InSr2BaO (space group P4/mmm, tetragonal) by r2SCAN+rVV10 -> average QTAIM atomic volume of Ba 29.1 Å3, average QTAIM atomic volume of Sr 21.8 Å3, average QTAIM atomic volume of In 57.3 Å3, average QTAIM atomic volume of O 17.2 Å3
Ga3Ca4Ge (space group Pmm2, orthorhombic) by r2SCAN -> B_0 43 GPa
NbSeBr3 (space group P2/c, monoclinic) by r2SCAN+rVV10 -> average QTAIM atomic volume of Nb 13.0 Å3, average QTAIM atomic volume of Se 28.3 Å3, average QTAIM atomic volume of Br 33.0 Å3
Ga2Pd8Mn (space group C2/m, monoclinic) by r2SCAN -> EFG tensor eigenvalue V_zz for Mn -1.73 ×10²¹ V/m², Mn quadrupolar asymmetry parameter η_Q 0.35, Mn quadrupolar coupling constant C_Q (absolute value) 13.8 MHz, highest Mn NQR frequency 4.04 MHz, EFG tensor eigenvalue V_zz for Ga -3.50 ×10²¹ V/m², Ga quadrupolar asymmetry parameter η_Q 0.76
Zn5Ir2Rh (space group I4/mmm, tetragonal) by r2SCAN -> width of the energy range where the principal components of Re ε differ in sign 0.00 eV, mean imaginary part of the interband dielectric function from 800 to 2500 nm 43
Au2Se (space group P4/nmm, tetragonal) by r2SCAN+rVV10 -> interband ε_2 at 3 eV 12, interband ε_2 at 5 eV 10
Ni5Cr (space group P-62m, hexagonal) by r2SCAN -> interband ε_2 at 3 eV 16, interband ε_2 at 5 eV 7.6
Fe2Co (space group Cmmm) by r2SCAN -> interband ε_2 at 0.5 eV 28, interband ε_2 at 0.75 eV 30, interband ε_2 at 1 eV 25, interband ε_2 at 1.25 eV 21, interband ε_2 at 1.5 eV 19, interband ε_2 at 2 eV 18